DFT results

[r²SCAN] Al2 Cu1 Pd6 in P42/mnm, tetragonal: occupation n_4d per Pd atom = 9.4, occupied Pd 4d band center relative to the Fermi level = -3.01 eV, occupation n_3d per Cu atom = 9.7, occupied Cu 3d band center relative to the Fermi level = -2.46 eV, occupation n_3p per Al atom = 2.0, occupied Al 3p band center relative to the Fermi level = -3.89 eV